DFT results

Within DFT (PBE), ZnTiWO6 (No. 8) (uniaxial strain ∥ [100]: +1%) (remark: doubtful) is found to have a harmonic mean of the directional hole effective masses of 1.785 m₀.

Sr2ZrTiO6 (No. 123) (P4/mmm ordered phase, 33% dissimilar pairs) was studied in DFT (PBE) (remark: doubtful: it includes the strain energy of another functional's geometry), where its ΔE relative to the Fm-3m configuration equals 18.51 meV/atom.

GaAlN2 (No. 8) was studied in GW (G₀W₀@PBE), where its calculated minimum vertical band gap equals 3.976 eV.

Within HSE06 hybrid DFT, zinc-blende GeC (F-43m) is found to have a calculated minimum vertical band gap of 4.560 eV.

When Zr (P63/mmc) is measured, the bulk modulus is 89.24 GPa (298 K). Within ADP (force field), alpha-Zr (No. 194) is found to have a K_0 of 99 GPa.

Ni2GeSi (Pmm2) (+3% uniaxial strain along [100]) was studied in MACE-MPA-0 (machine-learned potential) (remark: doubtful), where its strain energy per atom equals 1.592 meV/atom and its axial stress under uniaxial loading (tensile positive) equals 1.404 GPa.

Within MACE-MPA-0 (machine-learned potential), TaNbO4 (No. 65) (remark: without LO-TO splitting) is found to have a maximum zone-center phonon frequency (no LO-TO splitting) of 618 cm^-1.

Within rev-vdW-DF2, CuGe2Sn3O6 (No. 99) is found to have a largest single-site spin moment (m_max) of 0.090 μB.

HfPtS2Se2 (Pm) (-3% uniaxial strain along [010], other dimensions held) was studied in HSE06@PBE, where its calculated band gap equals 0.79 eV.

Within DFT (PBEsol), CuPt-ordered InAlP2 (at 1 gigapascals) is found to have a ΔV/V_0 of -1.271 %.

Within DFT (PBEsol), CsLaTi2S6 (No. 187) (at 4.5 gigapascals) is found to have an electronic DOS in a window of about ±0.2 eV centered on the Fermi energy of 0.288 states/eV per atom.

Within r2SCAN meta-GGA, KCr4Mn3O12 (No. 204) is found to have a magnetization M of 1.10 μB per atom.

Within DFT (PBE), Ba3BPO7 (No. 186) (uniaxial strain ∥ [0001]: +0.75%) is found to have a strain energy per atom of 0.269 meV/atom and an axial stress under uniaxial loading (tensile positive) of 0.696 GPa.

Within DFT (PBE), InGaS2 (No. 164) (remark: doubtful: it includes the strain energy of another functional's geometry) is found to have a formation energy of -0.56 eV/atom.

Within DFT (PBEsol), Hg2STe (No. 156) is found to have a frequency of the lowest Γ-point optical mode (negative values denote imaginary frequencies) of 14.67 cm^-1.

Within DFT (PBE), TiW2NbO8 (No. 10) ((010) biaxial strain, ε = +2%) is found to have an electronic DOS in a window of about ±0.4 eV centered on the Fermi energy of 0.467 states/eV per atom.